Task: estimate the r²SCAN result for La2Ni6GaSi [C2/m].
Answer: Im ε_inter at ħω = 0.5 eV 72, Im ε_inter at ħω = 0.75 eV 51, Im ε_inter at ħω = 1 eV 43, Im ε_inter at ħω = 1.25 eV 39, Im ε_inter at ħω = 1.5 eV 30 and Im ε_inter at ħω = 2 eV 18

Q: What does r²SCAN give for Sr2RhPdN [P4/mmm]?
A: The Im ε_inter at ħω = 3 eV is 7.4 and the Im ε_inter at ħω = 5 eV is 3.2.

Task: estimate the r²SCAN result for ordered Pd3In0.25Ga0.75 [P4/mmm].
Answer: Im ε_inter at ħω = 0.5 eV 39, Im ε_inter at ħω = 0.75 eV 26, Im ε_inter at ħω = 1 eV 23, Im ε_inter at ħω = 1.25 eV 25, Im ε_inter at ħω = 1.5 eV 26 and Im ε_inter at ħω = 2 eV 35

Task: estimate the r²SCAN result for La3RhAg2 [Cmmm].
Answer: Im ε_inter at ħω = 0.5 eV 68, Im ε_inter at ħω = 0.75 eV 37, Im ε_inter at ħω = 1 eV 23, Im ε_inter at ħω = 1.25 eV 16, Im ε_inter at ħω = 1.5 eV 14 and Im ε_inter at ħω = 2 eV 16

Task: estimate the r²SCAN result for Heusler LuPd2In.
Answer: Im ε_inter at ħω = 0.5 eV 51, Im ε_inter at ħω = 0.75 eV 23, Im ε_inter at ħω = 1 eV 23, Im ε_inter at ħω = 1.25 eV 27, Im ε_inter at ħω = 1.5 eV 14 and Im ε_inter at ħω = 2 eV 5.1

Task: estimate the r²SCAN result for YRh3Ga2 [P6/mmm].
Answer: Im ε_inter at ħω = 3 eV 10 and Im ε_inter at ħω = 5 eV 6.6

Task: estimate the r²SCAN result for ordered CaPtAs0.5P0.5 [Pmc21].
Answer: Im ε_inter at ħω = 3 eV 11 and Im ε_inter at ħω = 5 eV 6.8

Q: What does r²SCAN give for NdRuSi2 [P21/m]?
A: The Im ε_inter at ħω = 3 eV is 14 and the Im ε_inter at ħω = 5 eV is 9.6.

Task: estimate the r²SCAN result for BaSrPdSi3 [Fmmm].
Answer: Im ε_inter at ħω = 3 eV 12 and Im ε_inter at ħω = 5 eV 6.0

Q: What does r²SCAN give for MgHfCoIr [F-43m]?
A: The Im ε_inter at ħω = 3 eV is 11 and the Im ε_inter at ħω = 5 eV is 11.

Task: estimate the r²SCAN result for La2Ag [I4/mmm].
Answer: Im ε_inter at ħω = 3 eV 8.3 and Im ε_inter at ħω = 5 eV 4.1

Q: What does r²SCAN give for ZrCuIn [F-43m]?
A: The Im ε_inter at ħω = 3 eV is 14 and the Im ε_inter at ħω = 5 eV is 5.7.